First-principles data

Compound  Symmetry  Case  Functional  Remark  Result
V₂Se₃  R-3c, #167  -  DFT (LDA)  not the ground state; doubtful  DOS within ~0.2 eV of E_F 0.844 states/eV per atom
La2ZnPtO6  R-3  -  DFT-HSE06  -  formation energy from the elements -2.34 eV per atom
AlBN₂  Pmn2₁, #31  (001) biaxial strain, ε = -1.5%  DFT-r2SCAN  -  computed lowest direct bandgap 5.414 eV
ordered Ga₂Se₀.₅S₂.₅  Cm, #8  -  rVV10  -  volume 21.5 Å³ per atom